DFT results

At the PW91 level, ZrGe2SiO8 [C2] (C2 ordering, 50% unlike pairs) (remark: doubtful: it includes the strain energy of another functional's geometry) shows an energy measured from that of the C2 ordering with an unlike-pair fraction of 100% of -6.458 meV per atom.
At the PBE level, YScSi2O7 [C2/c] (C2 ordering, 33% unlike pairs) (remark: doubtful: it includes the strain energy of another functional's geometry) shows an energy measured from that of the C2 ordering with an unlike-pair fraction of 100% of 17.95 meV per atom.